Computed values

Within r²SCAN, CaCd (Pnma) (keeping the CaZn lattice) is found to have a compression modulus of 53 GPa.
Sr2Co3Sb4 (P-4m2) was studied in PET-OMat-S (machine-learned potential), where its compression modulus equals 61 GPa.
Within EAM (force field), CoCuAl5 (R3m) (remark: doubtful: it relaxed to a cell whose proportions differ from the given one's by over 8%) is found to have a compression modulus of 92 GPa.
Within GGA-PBEsol, Li3PtPd8 (R-3m) is found to have a compression modulus of 125 GPa.
Within rev-vdW-DF2, gold monosulfide (AuS) (P21/c) is found to have a compression modulus of 51 GPa.
MnNi5Al (P4/mmm) was studied in GGA-PBEsol (remark: not the ground state), where its compression modulus equals 168 GPa.
Ni3Ga2Se2 (R-3m) was studied in PET-OMat-S (machine-learned potential), where its compression modulus equals 79 GPa.
Within SevenNet-l3i5 (machine-learned potential), Sc2Pt3Pd3 (Pmmm) is found to have a compression modulus of 167 GPa.
Al2Mo5 (R-3m) was studied in EAM (force field), where its compression modulus equals 169 GPa.
Within MACE-MPA-0 (machine-learned potential), LiAl2NbO6 (R3) is found to have a compression modulus of 139 GPa.
seifertite (silicon(IV) oxide) (Pbcn) was studied in HSE, where its compression modulus equals 333 GPa. When SiO2 (phase not stated) is measured, the bulk modulus is 38 GPa (silica).
Within r²SCAN, Pt5Cu (P4/mmm) is found to have a compression modulus of 252 GPa.
Within GGA-PBEsol, Ba2CaSeO6 (Fm-3m) is found to have a compression modulus of 123 GPa.
MgPd5Cd2 (I4/mmm) was studied in PET-MAD-S 1.6 (machine-learned potential), where its compression modulus equals 120 GPa.
Sr2IrPt3Al4 (P-4m2) was studied in r²SCAN, where its compression modulus equals 111 GPa.
Au4Cu3 (Immm) was studied in GGA-PBEsol, where its compression modulus equals 171 GPa.
Within GGA-PBEsol, Sr2Se3 (P-1) is found to have a compression modulus of 42 GPa.
Within r²SCAN, orthorhombic indium(II) sulfide (Pnnm) is found to have a compression modulus of 29 GPa.
Ag2Mn2TiSe6 (P-31m) was studied in MACE-MPA-0 (machine-learned potential), where its compression modulus equals 53 GPa.
Within GGA-PBEsol, Mg2CaBN3 (P63/mmc) is found to have a compression modulus of 86 GPa.
Mg3LuAl2N3O3 (C2/m) was studied in r²SCAN, where its compression modulus equals 192 GPa.
SrZnBiSb (I4/mmm) was studied in GGA-PBEsol, where its compression modulus equals 40 GPa.
TaCr7 (I4/mmm) (6 GPa) was studied in r²SCAN, where its compression modulus equals 284 GPa.
Within GGA-PBEsol, Cs3NbO4 (I-42m) is found to have a compression modulus of 29 GPa.
ZrTaNi2Ge4 (P4mm) was studied in SevenNet-l3i5 (machine-learned potential), where its compression modulus equals 145 GPa.
La4ScSbSe2 (P2/m) was studied in r²SCAN, where its compression modulus equals 51 GPa.
ZrB2C (R-3m) was studied in GGA-PBEsol, where its compression modulus equals 216 GPa.
Within rVV10, PdTe2Br6 (P-1) is found to have a compression modulus of 15 GPa.
Sb2Se2S (R3m) was studied in rev-vdW-DF2, where its compression modulus equals 38 GPa.
PdNi3Ge2 (P3m1) was studied in PET-OMat-S (machine-learned potential), where its compression modulus equals 150 GPa.
Rb2CdTiO4 (I-4) was studied in GGA-PBEsol, where its compression modulus equals 45 GPa.
Within PET-MAD-S 1.6 (machine-learned potential), TaNb2Mo3 (P2/m) is found to have a compression modulus of 152 GPa.